Computed values

Formula  Symmetry  Functional  Remark  Maximum zone-center phonon frequency (no LO-TO splitting) [1/cm]
magnesium mercury telluride (MgHgTe<sub>2</sub>)  R3m  BLYP  without LO-TO splitting  220
GeSi<sub>7</sub>  Pmm2  GFN1-xTB (tight binding)  without LO-TO splitting  441